Computed values

harmonic transition-state theory on rev-vdW-DF2 gives the Ru(CH2CHCH2)2* + O* → Ru(CH2CHCH2)* + CH2CHCH2O* step on the (0001) surface of Ru (remark: this method missed its lab check on barriers; the path may rise further; a lower path, on which other bonds change too, may exist; the barrier may be far too high, as the path may not begin at the reactant's lowest pose; only an estimate, as no saddle converged) a log₁₀(k1/s⁻¹), forward step, per site with θ = 1 for each adsorbed reactant, T = 200 °C of -7.3, a log₁₀(k1/s⁻¹), forward step, per site with θ = 1 for each adsorbed reactant, T = 300 °C of -3.6, a log₁₀(k1/s⁻¹), forward step, per site with θ = 1 for each adsorbed reactant, T = 400 °C of -0.9 and a log10 of the backward rate constant in site⁻¹ s⁻¹ at 300 °C and unit coverages of 4.0.
harmonic transition-state theory on rev-vdW-DF2 predicts that acac* + CH3OH* → Hacac* + CH3O* on Mo(111) (Hacac: acetylacetone (enol), acac: acetylacetonate) (remark: this method missed its lab check on barriers; the saddle has no imaginary mode on a rigid slab) has a log₁₀(k1/s⁻¹), forward step, per site with θ = 1 for each adsorbed reactant, T = 200 °C of 11.8, a log₁₀(k1/s⁻¹), forward step, per site with θ = 1 for each adsorbed reactant, T = 300 °C of 11.8, a log₁₀(k1/s⁻¹), forward step, per site with θ = 1 for each adsorbed reactant, T = 400 °C of 11.8 and a log10 of the backward rate constant in site⁻¹ s⁻¹ at 300 °C and unit coverages of 12.0.